Computed values

Q: What does r2SCAN+rVV10 give for the reaction O-WF5* + HCOOH → O-WF4(O2CH)* + HF (co-reactant's ligand exchange; following O-H* + WF6 → O-WF5* + HF; the grafted W is bonded to one O of the surface) on SiO2(101) (α-cristobalite, 4.9 single silanols/nm²) (1.63 nm² supercell)?
A: The computed band gap of the thin slab before the reaction step (surface states included) is 3.35 eV, the computed thin-slab Eg at the TS including surface states is 3.16 eV and the computed electronic gap of the thin slab model with its surface states following the reaction and release of any volatile product is 3.14 eV.

Q: What does HSE06-D3(BJ)//r2SCAN+rVV10 give for the etch step (*Ge)GeH2F + H2O(g) → *GeH + GeH2F(OH)(g) (H2O breaking the last Ge-Ge back bond) on Ge(111), with one H on each top Ge atom (1.25 nm² cell) (remark: its k-points omit Γ, so the gap may be too wide)?
A: The computed initial thin-slab band gap including surface states is 1.82 eV, the highest occupied orbital energy of the initial slab on the absolute vacuum scale is -5.00 eV, the energy of the lowest unoccupied state of the initial slab, referenced to vacuum is -3.18 eV, the computed Eg of the thin slab at the TS, surface states included is 1.80 eV, the computed E_LUMO − E_HOMO of the reacted thin slab (surface states counted, any gas product removed) is 1.82 eV and the top of the slab's occupied states relative to vacuum at the end of the step, with any evolved gas removed is -4.87 eV.

Task: estimate the HSE06-D3(BJ)//r2SCAN+rVV10 result for the etch step (*N)2Si(OH)2 + H2O(g) → (*N)Si(OH)3 + *NH (H2O breaking the Si-N back bond, with a neighbouring group of the surface as the proton's relay; once the site has reacted with 1 H2O) on amorphous Si3N4 with 4.3 NH2 and 4.3 NH per nm² (at the Si that starts bonded to O at 1.63, O at 1.66, N at 1.75 and N at 1.79 Å, whose 1.75 Å bond breaks, 1.16 nm² cell) (remark: its edge-sharing tetrahedra may be unusually reactive; one patch of a glass that a learned potential made; one site of one small amorphous model; the product has a lower form; the surface is metastable, as it has a lower form).
Answer: computed E_LUMO − E_HOMO of the reacted thin slab (surface states counted, any gas product removed) 5.01 eV, top of the slab's occupied states relative to vacuum at the end of the step, with any evolved gas removed -5.93 eV and lowest unoccupied eigenvalue of the reacted slab, referenced to the vacuum level, with no gas-phase products present -0.92 eV